{"compound": "tetragonal cesium sodium indium telluride CsNaIn₂Te₄", "space_group": "#124", "method": "r²SCAN+rVV10", "modulus of rigidity [GPa]": 12, "Young's modulus E [GPa]": 30}
{"compound": "tetragonal Li₃MgHf₈Zr₄N₁₆", "space_group": "#123", "method": "DFT-r2SCAN", "modulus of rigidity [GPa]": 174, "Young's modulus E [GPa]": 420}
{"compound": "hexagonal Sc₂TiNbCN₃", "space_group": "#186", "method": "DFT-PBEsol", "modulus of rigidity [GPa]": 190, "Young's modulus E [GPa]": 458}
{"compound": "tetragonal calcium ruthenium boride CaRu₄B₄", "space_group": "#86", "method": "DFT-PBEsol", "modulus of rigidity [GPa]": 88, "Young's modulus E [GPa]": 233}
{"compound": "tetragonal cesium vanadium selenide Cs₄VSe₄", "space_group": "#142", "method": "DFT-r2SCAN", "modulus of rigidity [GPa]": 8, "Young's modulus E [GPa]": 22}
{"compound": "orthorhombic Sn₂GeTe₃", "space_group": "#36", "method": "r²SCAN+rVV10", "modulus of rigidity [GPa]": 14, "Young's modulus E [GPa]": 36}
{"compound": "trigonal Ge₃Te₂Cl₆", "space_group": "#147", "method": "r²SCAN+rVV10", "modulus of rigidity [GPa]": 4, "Young's modulus E [GPa]": 10}
{"compound": "rhombohedral silver arsenide AgAs₆", "space_group": "#148", "method": "DFT-r2SCAN", "modulus of rigidity [GPa]": 19, "Young's modulus E [GPa]": 46}
{"compound": "orthorhombic rhodium molybdenum oxide RhMoO₄", "space_group": "#65", "method": "r²SCAN+U", "modulus of rigidity [GPa]": 105, "Young's modulus E [GPa]": 279}
{"compound": "orthorhombic intermetallic Y₂Au₃Al₅", "space_group": "#36", "method": "DFT-r2SCAN", "modulus of rigidity [GPa]": 58, "Young's modulus E [GPa]": 147}
{"compound": "rhombohedral NiZr(BO₃)₂", "space_group": "#148", "method": "r²SCAN+U", "modulus of rigidity [GPa]": 83, "Young's modulus E [GPa]": 214}
{"compound": "triclinic samarium mercury tungsten oxide SmHgW₂O₈", "space_group": "#2", "method": "r²SCAN+rVV10", "modulus of rigidity [GPa]": 27, "Young's modulus E [GPa]": 69}
{"compound": "orthorhombic strontium ytterbium hafnium oxide SrYbHf₂O₆", "space_group": "#31", "method": "DFT-r2SCAN", "modulus of rigidity [GPa]": 93, "Young's modulus E [GPa]": 236}
{"compound": "trigonal Nb₂CH", "space_group": "#164", "method": "DFT-PBEsol", "modulus of rigidity [GPa]": 154, "Young's modulus E [GPa]": 381}
{"compound": "KNa3Li4(O2)4", "space_group": "P-3m1", "method": "DFT-r2SCAN", "modulus of rigidity [GPa]": 40, "Young's modulus E [GPa]": 100}
{"compound": "orthorhombic barium copper fluoride Ba₂CuF₆", "space_group": "#64", "method": "r²SCAN+U+rVV10", "modulus of rigidity [GPa]": 27, "Young's modulus E [GPa]": 71}
{"compound": "rhombohedral TiTaNb₂C₂N₂", "space_group": "#166", "method": "DFT-r2SCAN", "modulus of rigidity [GPa]": 197, "Young's modulus E [GPa]": 488}
{"compound": "monoclinic Dy₆TeO₁₂", "space_group": "#14", "method": "DFT-r2SCAN", "modulus of rigidity [GPa]": 74.9, "Young's modulus E [GPa]": 194}
{"compound": "tetragonal BeGa₂GeN₄", "space_group": "#121", "method": "DFT-r2SCAN", "modulus of rigidity [GPa]": 129, "Young's modulus E [GPa]": 317}
{"compound": "rhombohedral Ti₆Nb₂CN₇", "space_group": "#166", "method": "DFT-r2SCAN", "modulus of rigidity [GPa]": 194, "Young's modulus E [GPa]": 478}
{"compound": "monoclinic AuSbS₂", "space_group": "#15", "method": "DFT-r2SCAN", "modulus of rigidity [GPa]": 5, "Young's modulus E [GPa]": 13}
{"compound": "triclinic cesium silver niobium telluride Cs₂AgNbTe₄", "space_group": "#2", "method": "r²SCAN+rVV10", "modulus of rigidity [GPa]": 8, "Young's modulus E [GPa]": 21}
{"compound": "monoclinic lead rhodium oxide PbRh₂O₄", "space_group": "#11", "method": "DFT-r2SCAN", "modulus of rigidity [GPa]": 36, "Young's modulus E [GPa]": 99}
{"compound": "orthorhombic iron cobalt silicide Fe₃Co₉Si₄", "space_group": "#65", "method": "DFT-r2SCAN", "modulus of rigidity [GPa]": 119, "Young's modulus E [GPa]": 306}